rev-vdW-DF2 run on SiO₂(101) (α-cristobalite, 4.9 single silanols/nm²), band of the symmetric Si-O stretch of O bonded to two Si (mixed with the motion of the slab's own bonds; one mode per cell) at the reacting site after the step O-H* + SiPh(OMe)3 → O-SiPh(OMe)2* + MeOH, 1.6 nm² cell (remark: not checked against measurements; the product may have lower forms; less sure, as it couples to atoms that were held) finished: IR intensity per cell with the field normal to the surface = 0.1 km/mol
PBEsol run on β-Si₃N₄(0001) surface terminated with 6.0 NH₂ and 6.0 NH per nm², band of the bend of NH bonded to two Si (mixed with the antisymmetric Si-N stretch of NH bonded to two Si; the 2nd highest in wavenumber of 3 such; one mode per cell) at the reacting site after the step N-H* + B2H6 → N-B2H5* + H2, 1.5 nm² cell (remark: not checked against measurements; the product may have lower forms; rough, from few k-points) finished: per-cell infrared absorption intensity summed over x and y in the surface plane = 310 km/mol